harmonic transition-state theory on optB88-vdW//rev-vdW-DF2 run on MoO2I2(ads) → MoO2I(ads) + I(ads) on the Mo(321) surface (remark: the same calculation in rev-vdW-DF2 missed its lab check on barriers; it probably has a faster way to split) finished: log10 k_f(200 °C) in s⁻¹ = 10.6, log10 k_f(300 °C) in s⁻¹ = 11.0, log10 k_f(400 °C) in s⁻¹ = 11.3, log₁₀(k_−1/s⁻¹), reverse step, per site with θ = 1 for each reacting adsorbate, T = 300 °C = 9.4, log10 of the reactive uptake coefficient per gas-surface collision at T = 300 °C = 0.0
harmonic transition-state theory on rev-vdW-DF2 run on SiSiSi(ads) → Si2(ads) + Si(ads) on the Ir(211) surface (remark: this method missed its lab check on barriers; an adsorbate's atoms are at most weakly bonded to each other; the barrier may be too low, as DFT didn't follow the whole path) finished: log10 k_f(200 °C) in s⁻¹ = 7.4, log10 k_f(300 °C) in s⁻¹ = 8.4, log10 k_f(400 °C) in s⁻¹ = 9.0
harmonic transition-state theory on optB88-vdW//rev-vdW-DF2 run on ring-opening reaction of cyclo[C(C)CCCCHCH]* to adsorbed CC(C)CHCHCC over Ru(10-15) (remark: the same calculation in rev-vdW-DF2 missed its lab check on barriers) finished: log10 k_f(200 °C) in s⁻¹ = 5.3, log10 k_f(300 °C) in s⁻¹ = 6.7, log10 k_f(400 °C) in s⁻¹ = 7.7, lg(k_rev/s⁻¹) at 300 °C = -1.1
harmonic transition-state theory on RPBE//rev-vdW-DF2 run on CH3C(CH2)NH2(ads) → CH3C(CH)NH2(ads) + H(ads) on the Rh(111) surface finished: log10 k_f(200 °C) in s⁻¹ = 9.2, log10 k_f(300 °C) in s⁻¹ = 9.9, log10 k_f(400 °C) in s⁻¹ = 10.3, log₁₀(k_−1/s⁻¹), reverse step, per site with θ = 1 for each reacting adsorbate, T = 300 °C = 7.7, log10 of the reactive uptake coefficient per gas-surface collision at T = 300 °C = -4.0
harmonic transition-state theory on optB88-vdW//rev-vdW-DF2 run on SiFI(ads) → SiI(ads) + F(ads) on Si-terminated NbSi2(10-12) (remark: the same calculation in rev-vdW-DF2 missed its lab check on barriers; the surface itself rearranges) finished: log10 k_f(200 °C) in s⁻¹ = 8.4, log10 k_f(300 °C) in s⁻¹ = 9.1, log10 k_f(400 °C) in s⁻¹ = 9.6
harmonic transition-state theory on rev-vdW-DF2 run on splitting of chemisorbed or physisorbed CH3NC(CH3)NCH2 into CH3CNCH3* + CH2N* on aluminum-terminated θ-CuAl2(001) (remark: this method missed its lab check on barriers) finished: log10 k_f(200 °C) in s⁻¹ = 2.9, log10 k_f(300 °C) in s⁻¹ = 4.5, log10 k_f(400 °C) in s⁻¹ = 5.7, log₁₀(k_−1/s⁻¹), reverse step, per site with θ = 1 for each reacting adsorbate, T = 300 °C = 4.1, log10 of the reactive uptake coefficient per gas-surface collision at T = 300 °C = 0.0